crystal, symmetry, method, calculated electronic band gap [eV]
tetragonal B4P3As, I-42m, DD-RSH-CAM, 1.88